[LDA] AgBrCl, neutral bromine vacancy defect in a sheet, supercell of 36 atoms: work function = 6.6 eV
[LDA] PtRu(11-20) surface (No. 187), slab thickness = 5.5 Å: work function = 5.3 eV
[vdW-DF3-opt2] Al3CuNi2Y3(10-10) surface (No. 189), slab thickness = 12.1 Å: work function = 3.3 eV
[r2SCAN] AuPd2La(001) surface (No. 51), slab thickness = 20.5 Å: work function = 3.8 eV
[r2SCAN+SOC] Pt3Cu2 (R-3m), (10-11) surface, 9.4 Å film: work function = 5.2 eV
[PBEsol] Al3CuPt4(100) surface (No. 69), slab thickness = 9.9 Å: work function = 4.9 eV
[r2SCAN] ordered Hf0.5Ti1.5Mn(101) surface (No. 123), slab thickness = 8.6 Å (remark: doubtful): work function = 3.7 eV
[HISS] NbHf3VC5, film, in (010) orientation,, film thickness ~9 Å, plane indexed on the ordered lattice, Ti replacing the outermost Nb atoms: work function = 4.0 eV
[PBEsol] Ti5ZnGa2 (I4/mmm), (100) surface, 6.0 Å film: work function = 4.0 eV
[r2SCAN+D3(BJ)-ATM] Mg2RhAu (P4/mmm), (110) surface, 11.4 Å film: work function = 4.4 eV
[HSE06] aluminium diboride (AlB2), film, in (10-11) orientation,, thickness ≈ 10 Å, In substituted for the outermost Al (remark: doubtful): work function = 3.2 eV
[PBEsol] ScZrZn2 (Cmcm), (010) surface, 9.3 Å film: work function = 4.0 eV